Compound  Space group  Case  Functional  Remark  Result
tetragonal Co₃Si  I4/mmm, tetragonal  -  PBEsol  -  electronic density of states near the Fermi level (within about 0.4 eV) 1.263 states/eV per atom; spin polarization near the Fermi level -26.91 %; highest spin magnetic moment among all atomic sites 1.250 Bohr magnetons
MoNi9Ga2  P4/mmm  neutral Ga vacancy, 48-atom cell  r2SCAN  -  electronic density of states near the Fermi level (within about 0.4 eV) 0.809 states/eV per atom
Fe11Si5  Pm-3m  Sb substituting for Fe (next to 8 Fe), 1 in 22  r2SCAN  -  electronic density of states near the Fermi level (within about 0.4 eV) 0.569 states/eV per atom; spin polarization near the Fermi level 28.51 %; net spin magnetisation per cell 21.78 Bohr magnetons; highest spin magnetic moment among all atomic sites 2.919 Bohr magnetons
La6GeBi2Te3  C2/m  neutral Bi interstitial, 36-atom cell  rev-vdW-DF2  -  electronic density of states near the Fermi level (within about 0.4 eV) 0.380 states/eV per atom
hexagonal Mn₄AlSnC₂  P6̄m2, hexagonal  V_Al⁰ center, 32-atom cell  r2SCAN  not the ground state  electronic density of states near the Fermi level (within about 0.4 eV) 0.519 states/eV per atom; spin polarization near the Fermi level -31.08 %; highest spin magnetic moment among all atomic sites 2.796 Bohr magnetons
tetragonal UCu₄Al₈  I4/mmm, tetragonal  -  TM  -  electronic density of states near the Fermi level (within about 0.4 eV) 0.511 states/eV per atom; spin polarization near the Fermi level 35.71 %; highest spin magnetic moment among all atomic sites 2.345 Bohr magnetons
tetragonal TiAg₂Al₉  P4/mmm, tetragonal  -  PBEsol  -  electronic density of states near the Fermi level (within about 0.4 eV) 0.416 states/eV per atom
HfMoSb  I4/mmm  -  rSCAN  -  electronic density of states near the Fermi level (within about 0.4 eV) 0.295 states/eV per atom